First-principles data

| compound | case | method | remark | result |
|---|---|---|---|---|
| amorphous SiO<sub>2</sub> with a surface OH concentration of 4.1 × 10¹⁴ cm⁻² | etch step (*O)SiF3 + HF(g) + HF(g) → *OH + HF(g) + SiF4(g) (HF breaking the last Si-O back bond, with a second HF as the proton's relay; once the site has reacted with 2 HF), initial first coordination shell of one Si: F at 1.56, 1.57, 1.57 Å and O at 1.60 Å, in-plane cell area 1.45 nm² | rev-vdW-DF2//r²SCAN+rVV10 | not checked against measurements; one patch of a glass that a learned potential made; one site of one small amorphous model; the surface is metastable, as it has a lower form | co-adsorption energy of both molecules before reaction (negative if bound) -0.91 eV; reaction energy (from the separated reactants to the separated products) -0.07 eV; reaction energy (from the separated reactants to the separated products, at the best site found) -0.26 eV; reaction energy (from the separated reactants to the adsorbed products, before desorption) -0.79 eV |
| Si(100)-(2×1), with one H on each dimer atom | etch step (*Si)2Si(OH)2 + H2O(g) + NH3(g) → (*Si)Si(OH)3 + *SiH + NH3(g) (H2O breaking the Si-Si back bond, with NH3 as the proton's relay; once the site has reacted with 1 H2O), 1.18 nm² cell | r²SCAN+rVV10 | not checked against measurements | co-adsorption energy of both molecules before reaction (negative if bound) -1.05 eV; reaction energy (from the separated reactants to the separated products) -0.84 eV; reaction energy (from the separated reactants to the separated products, at the best site found) -0.91 eV; reaction energy (from the separated reactants to the adsorbed products, before desorption) -1.38 eV; desorption energy of the gaseous product 0.54 eV |